Mn12Ge5 (R32, No. 155), neutral manganese antisite on the germanium site (Mn_Ge) (10-fold site), supercell of 34 atoms / r²SCAN+rVV10 / N(E) within ~0.4 eV of EF: 0.693 states/eV per atom / spin polarization around the Fermi energy: -45.29 % / net spin magnetic moment per cell: 87.57 μ_B / highest spin magnetic moment among all atomic sites: 3.843 μ_B
GaAl5As2Sb4 (P3m1, No. 156), neutral arsenic antisite on the antimony site (As_Sb) (site 4 of 4), 48-atom supercell, referenced to the pure elements / DFT (PBEsol) / E_form: -0.59 eV
(11-20) LaAuAs surface (P3m1, No. 156), film thickness 4.4 Å / DFT (r2SCAN) (remark: doubtful: it includes the strain energy of another functional's geometry) / specific surface energy: 0.90 J/m²
ZrTaSeTe3 (P3m1, No. 156), neutral tellurium antisite on the selenium site (Te_Se), supercell of 24 atoms / rVV10 / N(E) within ~0.4 eV of EF: 0.473 states/eV per atom
SrCaCd2P3 (Cm, No. 8) / hybrid DFT (HSE06) / density ρ: 4.495 g/cc / mean nearest-neighbor separation: 2.665 Å / lattice parameter a: 15.97 Å / length of lattice vector b: 4.304 Å / unit cell dimension c: 11.91 Å / ∠(a, c) of the conventional cell: 126.5 °
Ca3PdCu, slab cut parallel to the (010) plane, ~8 Å thick, indexed on the ordered crystal's axes, outermost Ca replaced by Ba / DFT (r2SCAN) / N(E) within ~0.2 eV of EF: 0.560 states/eV per atom
MnV2ZrO6 (R3) / hybrid DFT (HSE06) / calculated ε(lowest unoccupied) − ε(highest occupied): 2.158 eV / highest spin magnetic moment among all atomic sites: 4.336 μ_B
(010) Ga5PAs3Sb surface (Imm2, No. 44), film thickness 4.0 Å / SCAN+rVV10 / valence band maximum below the vacuum level: 4.92 eV
Ca2La3Ir2 (C2/m, No. 12) / DFT (r2SCAN) / formation energy per atom: -0.54 eV per atom
α-CTa2 (P-3m1, No. 164), neutral carbon vacancy (V_C), supercell of 27 atoms / DFT (PBEsol) / N(E) within ~0.4 eV of EF: 0.410 states/eV per atom
Ni2In3 (P-3m1), Bi substituting for In (11-fold site), 1 in 18 / GAM (remark: doubtful: the average over energy may be far from the value at the Fermi level itself, and can even change the other way) / N(E) within ~0.4 eV of EF: 0.350 states/eV per atom
CaScIn6 (P4/mmm, No. 123), neutral scandium vacancy (V_Sc), 32-atom supercell, referenced to the pure elements / DFT (PBEsol) / E_form: 1.74 eV